Relaxed structures from a DFT study of the Sb vacancy at the Al core of the 30° Shockley partial in AlSb (F-43m)

They can include metastable forms and reference structures, such as a clean host or a free molecule. Learned potentials proposed many of the starting structures, and made any amorphous part.

The defect in the dipole's cell (Al288Sb287, charge -2, net moment 1 μB), relaxed in r2SCAN:
575
Lattice="23.3494 -21.4254 1.0394 22.1577 21.4254 -0.9375 0 0 17.4789" pbc="T T T"
Sb 13.604 10.268 -0.382
Al 28.837 7.523 -0.257
Al 31.292 11.124 -0.336
Sb 26.316 6.649 -0.191
Sb 18.728 6.685 -0.205
Al 21.261 7.56 -0.176
Sb 21.226 10.235 -0.18
Sb 28.792 10.202 -0.247
Al 16.148 11.144 -0.24
Al 23.752 11.116 -0.183
Sb 16.174 13.82 -0.203
Al 26.268 14.679 -0.176
Al 18.803 4.013 -0.142
Sb 23.75 13.792 -0.136
Al 18.711 14.698 -0.131
Sb 26.294 17.357 -0.089
Al 16.572 0.46 0.044
Sb 18.791 17.374 -0.031
Al 21.323 18.275 -0.017
Sb 14.116 -0.488 0.135
Sb 34.527 -3.903 0.312
Al 14.138 -3.172 0.298
Al 11.68 -6.876 0.499
Sb 11.708 -4.244 0.508
Sb 9.131 -7.643 0.642
Al 34.495 -6.541 0.609
Al 6.638 -3.155 0.776
Sb 6.698 -0.461 0.935
Al 36.993 -3.162 1.023
Al 4.248 0.483 1.05
Sb 44.9 -0.468 1.177
Al 42.395 0.437 1.244
Sb 4.608 3.14 1.324
Sb 37.22 -0.462 1.397
Al 7.175 4.017 1.397
Sb 7.238 6.695 1.497
Al 37.578 4.067 1.618
Sb 37.618 6.732 1.654
Al 9.789 7.564 1.706
Sb 12.439 3.078 1.829
Sb 35.078 3.231 1.784
Al 32.587 7.589 1.784
Sb 32.565 10.256 1.822
Al 12.351 11.17 1.8
Al 30.208 3.899 1.911
Sb 30.113 6.601 1.895
Sb 14.907 6.691 1.88
Al 27.531 11.098 1.944
Sb 10.436 -0.672 1.998
Sb 32.782 -0.527 2.046
Sb 27.677 3.067 2.026
Al 14.968 4.015 1.957
Sb 22.526 6.665 2.015
Al 25.052 7.543 1.993
Al 17.447 7.573 1.97
Sb 17.425 10.248 1.957
Sb 25.011 10.219 1.997
Al 19.959 11.128 2.007
Sb 27.517 13.773 1.99
Al 27.862 0.388 2.108
Sb 20.077 3.113 2.065
Al 22.605 3.99 2.066
Sb 19.973 13.804 2.056
Al 22.5 14.692 2.064
Al 25.078 18.274 2.129
Sb 25.33 -0.475 2.183
Al 20.243 0.443 2.231
Sb 22.557 17.369 2.164
Al 25.496 -3.148 2.333
Sb 17.73 -0.448 2.289
Al 12.82 0.451 2.252
Sb 20.4 -18.305 2.401
Al 22.916 -17.396 2.363
Sb 22.991 -14.719 2.443
Al 22.993 -6.691 2.441
Sb 22.954 -4.017 2.355
Sb 30.619 -4.013 2.414
Al 17.874 -3.123 2.398
Al 17.968 -13.813 2.506
Al 25.519 -13.823 2.453
Sb 17.975 -11.14 2.532
Sb 25.55 -11.147 2.48
Al 20.492 -10.252 2.483
Al 28.084 -10.252 2.526
Sb 20.469 -7.577 2.463
Sb 28.086 -7.579 2.489
Al 15.415 -6.713 2.548
Sb 15.372 -4.035 2.497
Al 33.202 -3.158 2.459
Al 30.631 -6.681 2.558
Al 10.394 -3.288 2.62
Al 35.068 0.681 2.586
Sb 33.166 -11.17 2.693
Al 12.931 -10.304 2.67
Sb 12.916 -7.637 2.708
Sb 35.729 -7.578 2.804
Al 7.868 -6.765 2.841
Sb 7.88 -4.098 2.91
Al 38.27 -6.711 3.033
Al 8.162 0.457 3.006
Sb 38.364 -4.04 3.158
Al 40.901 -3.156 3.219
Sb 3.083 -0.467 3.244
Al 0.588 0.451 3.31
Sb 41.159 -0.481 3.418
Al 38.652 0.38 3.514
Sb 8.5 3.083 3.566
Sb 38.804 3.088 3.752
Al 11.077 3.92 3.947
Sb 11.073 6.622 3.924
Al 36.363 7.598 3.857
Al 33.874 4.151 3.975
Sb 33.829 6.796 3.979
Sb 13.611 10.246 4.014
Al 31.307 11.123 4.026
Sb 31.436 3.066 4.127
Al 28.849 7.524 4.084
Al 13.61 7.558 4.052
Sb 28.802 10.206 4.107
Al 16.151 11.133 4.142
Al 31.543 0.361 4.239
Sb 16.253 3.122 4.186
Al 18.794 4.003 4.234
Al 26.407 3.97 4.206
Sb 26.327 6.649 4.167
Sb 18.721 6.678 4.171
Al 21.256 7.557 4.197
Sb 21.225 10.234 4.194
Al 23.753 11.117 4.189
Sb 16.175 13.811 4.191
Sb 23.759 13.796 4.238
Al 26.282 14.686 4.195
Sb 23.886 3.095 4.252
Al 18.71 14.693 4.252
Sb 26.334 17.368 4.285
Sb 21.544 -0.459 4.398
Sb 29.032 -0.482 4.362
Al 24.058 0.422 4.358
Al 16.408 0.456 4.443
Sb 18.777 17.369 4.371
Al 21.306 18.272 4.369
Sb 24.164 -18.294 4.543
Al 21.67 -3.132 4.527
Al 19.142 -17.409 4.602
Al 26.699 -17.386 4.557
Sb 26.781 -14.71 4.642
Al 21.729 -13.827 4.635
Sb 24.262 -7.582 4.635
Al 19.206 -6.694 4.648
Sb 19.153 -4.02 4.574
Sb 26.752 -4.028 4.558
Al 29.296 -3.146 4.562
Sb 13.878 -0.468 4.562
Sb 19.212 -14.726 4.674
Al 29.32 -13.817 4.712
Sb 21.749 -11.149 4.665
Sb 29.362 -11.138 4.729
Al 16.716 -10.262 4.728
Al 24.276 -10.257 4.66
Sb 16.694 -7.59 4.717
Al 26.798 -6.7 4.656
Al 14.095 -3.14 4.671
Sb 14.211 -11.169 4.825
Sb 31.922 -7.552 4.79
Sb 34.489 -3.917 4.819
Al 31.905 -10.239 4.854
Al 11.622 -6.704 4.875
Al 34.464 -6.614 4.939
Sb 11.587 -4.004 4.892
Sb 9.126 -7.631 5.008
Al 6.701 -3.161 5.144
Sb 6.976 -0.477 5.248
Al 35.108 0.695 5.206
Al 37.063 -3.124 5.318
Al 4.444 0.451 5.384
Sb 44.827 -0.469 5.574
Sb 37.426 -0.484 5.726
Al 42.326 0.44 5.653
Sb 4.638 3.124 5.685
Al 7.194 4.007 5.748
Sb 7.248 6.689 5.856
Al 37.603 4.067 5.952
Sb 37.626 6.732 6.021
Sb 35.115 3.217 6.11
Al 9.794 7.562 6.072
Sb 12.4 3.053 6.224
Al 32.582 7.614 6.189
Sb 32.564 10.276 6.205
Al 12.34 11.195 6.169
Al 14.945 3.994 6.344
Al 30.154 3.99 6.286
Sb 14.892 6.68 6.273
Sb 30.09 6.668 6.278
Al 17.438 7.564 6.347
Sb 17.419 10.242 6.34
Al 27.536 11.085 6.309
Sb 32.944 -0.415 6.414
Sb 20.089 3.111 6.429
Sb 27.649 3.092 6.405
Al 22.616 3.987 6.432
Sb 22.534 6.662 6.38
Al 25.06 7.537 6.357
Sb 25.015 10.212 6.363
Al 19.955 11.123 6.382
Sb 19.968 13.8 6.436
Sb 27.516 13.761 6.362
Al 22.498 14.69 6.435
Al 27.779 0.416 6.533
Sb 22.553 17.368 6.538
Al 25.079 18.278 6.491
Sb 17.764 -0.455 6.588
Sb 25.272 -0.471 6.579
Al 20.269 0.441 6.562
Al 22.905 -17.395 6.739
Sb 22.921 -4.022 6.731
Al 17.882 -3.128 6.749
Al 25.446 -3.142 6.716
Sb 20.385 -18.303 6.776
Sb 22.986 -14.717 6.815
Al 25.512 -13.815 6.825
Sb 20.465 -7.579 6.837
Al 22.989 -6.695 6.813
Sb 15.379 -4.039 6.836
Sb 30.591 -3.987 6.811
Al 12.665 0.433 6.806
Al 17.974 -13.812 6.873
Sb 17.975 -11.139 6.906
Sb 25.547 -11.139 6.851
Al 20.492 -10.252 6.855
Al 28.083 -10.246 6.902
Sb 28.084 -7.57 6.864
Al 15.423 -6.714 6.902
Al 30.625 -6.667 6.947
Al 33.134 -3.055 6.934
Al 12.932 -10.3 7.007
Sb 12.921 -7.636 7.003
Sb 33.165 -11.171 7.07
Sb 35.698 -7.54 7.183
Al 7.865 -6.778 7.219
Al 10.371 -3.283 7.196
Sb 7.862 -4.115 7.316
Al 38.248 -6.694 7.408
Sb 38.281 -4.017 7.546
Sb 3.126 -0.461 7.54
Al 40.841 -3.145 7.597
Al 0.625 0.45 7.63
Al 8.003 0.488 7.563
Sb 10.37 -0.664 7.811
Sb 41.058 -0.464 7.831
Al 38.547 0.459 7.97
Sb 8.464 3.117 7.959
Sb 38.784 3.138 8.134
Al 36.361 7.606 8.223
Al 11.057 3.94 8.331
Al 33.87 4.045 8.322
Sb 11.064 6.64 8.3
Sb 33.852 6.721 8.338
Al 13.595 7.599 8.43
Sb 13.584 10.303 8.405
Al 31.294 11.126 8.403
Al 31.594 0.48 8.541
Sb 31.386 3.14 8.483
Sb 18.734 6.681 8.539
Sb 26.315 6.653 8.547
Al 28.832 7.534 8.481
Sb 28.792 10.209 8.489
Al 16.138 11.154 8.514
Sb 16.28 3.116 8.55
Sb 23.877 3.095 8.632
Al 18.809 4.009 8.599
Al 26.397 3.977 8.596
Al 21.267 7.556 8.564
Sb 21.232 10.23 8.563
Al 23.758 11.111 8.557
Sb 16.146 13.834 8.572
Sb 23.754 13.788 8.606
Al 18.691 14.704 8.622
Al 26.273 14.673 8.563
Sb 29.088 -0.455 8.699
Sb 18.733 17.38 8.746
Sb 26.3 17.352 8.654
Al 21.286 18.274 8.739
Sb 21.493 -0.458 8.785
Al 24.011 0.421 8.757
Al 16.577 0.458 8.784
Sb 24.173 -18.296 8.905
Al 26.708 -17.389 8.914
Sb 19.13 -4.016 8.949
Sb 26.718 -4.018 8.922
Al 21.648 -3.13 8.907
Al 29.247 -3.126 8.946
Sb 14.12 -0.488 8.875
Al 19.14 -17.404 8.981
Sb 19.21 -14.723 9.047
Sb 26.784 -14.713 9.004
Al 21.727 -13.826 9.009
Sb 21.751 -11.149 9.036
Al 24.275 -10.255 9.034
Sb 24.261 -7.581 9.006
Al 19.193 -6.692 9.02
Al 26.792 -6.691 9.032
Al 14.142 -3.171 9.037
Al 29.326 -13.826 9.076
Sb 29.358 -11.144 9.099
Al 16.705 -10.26 9.099
Sb 16.677 -7.585 9.09
Sb 14.189 -11.146 9.194
Al 31.896 -10.233 9.227
Sb 31.905 -7.544 9.172
Al 11.682 -6.874 9.239
Sb 11.712 -4.242 9.247
Al 34.432 -6.568 9.333
Sb 34.398 -3.873 9.27
Sb 9.134 -7.641 9.38
Al 6.641 -3.156 9.517
Al 36.974 -3.085 9.731
Sb 6.699 -0.461 9.677
Al 4.249 0.484 9.793
Sb 44.893 -0.469 9.918
Al 42.387 0.432 9.989
Sb 37.21 -0.418 10.113
Sb 4.61 3.142 10.065
Al 7.177 4.022 10.138
Sb 7.24 6.702 10.239
Al 37.574 4.065 10.353
Sb 37.618 6.731 10.391
Al 9.791 7.576 10.45
Sb 35.071 3.244 10.52
Al 32.588 7.603 10.531
Sb 12.442 3.079 10.57
Sb 14.91 6.695 10.622
Sb 32.567 10.267 10.564
Al 12.309 11.283 10.566
Sb 10.439 -0.671 10.739
Sb 32.727 -0.442 10.744
Al 14.97 4.016 10.697
Al 30.167 3.979 10.711
Sb 30.097 6.661 10.659
Al 25.056 7.542 10.738
Al 17.45 7.576 10.71
Sb 25.016 10.217 10.737
Sb 17.425 10.252 10.7
Al 19.961 11.13 10.745
Al 27.535 11.096 10.688
Sb 27.522 13.771 10.731
Sb 20.082 3.109 10.806
Sb 27.658 3.089 10.783
Al 22.61 3.987 10.811
Sb 22.532 6.662 10.756
Sb 19.969 13.806 10.796
Al 22.497 14.691 10.802
Sb 25.307 -0.467 10.937
Al 27.83 0.411 10.899
Sb 22.551 17.368 10.899
Al 25.075 18.274 10.864
Sb 17.734 -0.451 11.029
Al 20.246 0.44 10.975
Al 12.823 0.451 10.992
Sb 20.395 -18.309 11.142
Al 22.912 -17.398 11.104
Sb 22.923 -4.019 11.101
Al 17.879 -3.125 11.139
Al 25.45 -3.139 11.102
Sb 22.988 -14.721 11.183
Al 17.968 -13.813 11.245
Al 25.515 -13.824 11.194
Sb 25.544 -11.148 11.222
Al 20.49 -10.253 11.223
Sb 20.466 -7.579 11.202
Sb 28.067 -7.577 11.236
Al 22.989 -6.692 11.183
Sb 15.376 -4.034 11.237
Sb 30.501 -3.988 11.166
Sb 17.974 -11.141 11.271
Al 28.076 -10.25 11.272
Al 15.418 -6.711 11.288
Al 30.597 -6.653 11.328
Al 35.045 0.694 11.316
Sb 33.161 -11.153 11.443
Al 12.934 -10.299 11.412
Sb 12.919 -7.633 11.449
Al 10.399 -3.287 11.36
Al 33.013 -3.036 11.443
Sb 35.623 -7.415 11.632
Al 7.872 -6.766 11.581
Sb 7.886 -4.099 11.649
Al 8.165 0.459 11.745
Al 38.205 -6.652 11.782
Sb 38.168 -3.984 11.975
Al 40.772 -3.151 11.981
Sb 3.078 -0.466 11.983
Al 0.581 0.451 12.051
Sb 41.143 -0.485 12.157
Al 38.639 0.376 12.267
Sb 8.502 3.087 12.306
Sb 38.796 3.085 12.489
Al 36.365 7.595 12.597
Al 11.079 3.925 12.686
Al 33.867 4.153 12.719
Sb 11.074 6.629 12.662
Sb 33.829 6.798 12.721
Sb 13.601 10.279 12.735
Al 13.605 7.583 12.779
Al 31.309 11.124 12.772
Sb 16.257 3.116 12.921
Sb 31.431 3.073 12.873
Sb 18.725 6.676 12.907
Sb 26.324 6.655 12.919
Al 28.843 7.539 12.858
Al 21.259 7.556 12.935
Sb 21.23 10.232 12.929
Sb 28.8 10.217 12.863
Al 23.757 11.116 12.927
Al 16.143 11.16 12.871
Sb 16.152 13.838 12.916
Al 26.285 14.686 12.933
Al 31.575 0.365 12.999
Sb 23.884 3.096 13.003
Al 18.796 4.001 12.973
Al 26.403 3.977 12.969
Sb 23.763 13.795 12.972
Al 18.693 14.702 12.983
Sb 26.338 17.368 13.016
Sb 21.543 -0.459 13.148
Sb 29.052 -0.495 13.104
Al 24.055 0.423 13.121
Sb 18.75 17.378 13.087
Al 21.286 18.275 13.093
Al 16.41 0.451 13.182
Sb 24.163 -18.294 13.283
Al 19.133 -17.411 13.341
Al 26.698 -17.384 13.296
Sb 19.15 -4.022 13.321
Sb 26.721 -4.025 13.306
Al 21.665 -3.132 13.284
Sb 13.879 -0.469 13.302
Sb 19.209 -14.729 13.414
Sb 26.782 -14.708 13.382
Al 21.725 -13.829 13.376
Sb 21.746 -11.151 13.405
Al 24.271 -10.258 13.403
Sb 24.254 -7.584 13.378
Al 19.207 -6.695 13.39
Al 26.786 -6.695 13.41
Al 29.272 -3.176 13.391
Al 14.098 -3.141 13.412
Al 29.321 -13.808 13.452
Sb 29.362 -11.127 13.47
Al 16.716 -10.263 13.469
Sb 16.694 -7.591 13.457
Sb 31.906 -7.514 13.543
Sb 14.212 -11.171 13.564
Al 31.902 -10.204 13.597
Al 11.623 -6.704 13.617
Sb 11.59 -4.004 13.633
Sb 9.128 -7.629 13.751
Al 34.348 -6.291 13.794
Al 34.101 -3.405 13.841
Al 6.705 -3.16 13.879
Al 35.102 0.673 13.929
Sb 6.976 -0.476 13.985
Al 4.444 0.453 14.121
Al 36.782 -3.102 14.218
Sb 44.814 -0.466 14.312
Al 42.309 0.439 14.396
Sb 4.639 3.127 14.423
Sb 37.426 -0.47 14.484
Al 7.195 4.013 14.486
Sb 7.251 6.694 14.594
Al 37.594 4.052 14.693
Sb 35.108 3.194 14.843
Sb 37.623 6.72 14.761
Al 9.796 7.576 14.808
Sb 33.057 -0.759 14.944
Al 32.582 7.605 14.934
Sb 32.564 10.268 14.949
Al 12.338 11.234 14.887
Sb 12.399 3.053 14.961
Sb 30.099 6.641 15.033
Sb 14.895 6.676 14.99
Al 14.945 3.992 15.073
Al 30.179 3.952 15.054
Sb 22.531 6.664 15.123
Al 25.056 7.541 15.104
Al 17.438 7.566 15.076
Sb 17.421 10.244 15.06
Sb 25.012 10.216 15.106
Al 19.957 11.125 15.112
Al 27.532 11.092 15.059
Sb 27.514 13.766 15.106
Sb 20.086 3.111 15.172
Sb 27.661 3.08 15.153
Al 22.612 3.989 15.178
Sb 19.973 13.801 15.156
Al 22.5 14.692 15.165
Al 25.082 18.279 15.217
Sb 17.762 -0.457 15.33
Sb 25.295 -0.476 15.329
Al 20.266 0.441 15.308
Al 27.814 0.4 15.274
Sb 22.559 17.37 15.252
Sb 30.847 -3.94 15.443
Sb 20.379 -18.303 15.514
Al 22.9 -17.395 15.477
Sb 22.929 -4.021 15.485
Al 17.88 -3.13 15.494
Al 25.461 -3.15 15.481
Al 12.664 0.433 15.544
Sb 22.984 -14.718 15.554
Al 17.969 -13.816 15.613
Al 25.511 -13.814 15.565
Sb 17.973 -11.142 15.647
Sb 25.548 -11.139 15.59
Al 20.489 -10.254 15.596
Al 28.083 -10.238 15.643
Sb 20.464 -7.58 15.58
Sb 28.088 -7.566 15.604
Al 15.422 -6.717 15.643
Al 22.988 -6.694 15.558
Sb 15.378 -4.042 15.579
Al 12.932 -10.305 15.748
Sb 12.921 -7.641 15.744
Al 30.608 -6.585 15.678
Sb 33.169 -11.155 15.802
Sb 35.685 -7.499 15.894
Al 10.37 -3.283 15.935
Al 7.864 -6.776 15.96
Al 38.234 -6.663 16.14
Sb 7.86 -4.114 16.055
Sb 38.301 -3.991 16.281
Al 40.846 -3.139 16.329
Sb 3.125 -0.459 16.275
Al 8.002 0.487 16.3
Al 0.623 0.453 16.365
Sb 10.369 -0.664 16.55
Sb 41.048 -0.458 16.578
Al 38.53 0.464 16.726
Sb 8.462 3.116 16.696
Sb 38.782 3.142 16.881
Sb 11.065 6.638 17.033
Al 36.356 7.592 16.962
Al 11.055 3.939 17.067
Al 33.868 4.009 17.054
Sb 33.85 6.691 17.078
Al 13.603 7.577 17.148
Al 31.736 0.218 17.16
Sb 31.444 2.949 17.182
Sb 16.275 3.118 17.286
Al 26.402 3.971 17.332
Sb 29.154 -0.515 17.414
Sb 23.879 3.094 17.373
Sb 21.497 -0.458 17.527
Al 24.019 0.418 17.492
Sb 24.174 -18.294 17.641
Al 29.403 -3.193 17.568
Al 19.138 -17.403 17.721
Al 26.709 -17.387 17.651
Sb 26.787 -14.71 17.741
Al 21.727 -13.825 17.748
Sb 24.266 -7.58 17.747
Sb 19.132 -4.017 17.694
Sb 26.812 -4.022 17.652
Al 21.651 -3.131 17.653
Sb 19.21 -14.722 17.787
Al 29.329 -13.821 17.813
Sb 21.753 -11.148 17.775
Sb 29.37 -11.139 17.834
Al 16.701 -10.265 17.839
Al 24.278 -10.254 17.772
Sb 16.676 -7.59 17.831
Al 19.192 -6.693 17.762
Al 26.799 -6.691 17.766
Sb 14.186 -11.157 17.933
Sb 31.945 -7.525 17.881
Al 31.907 -10.209 17.958
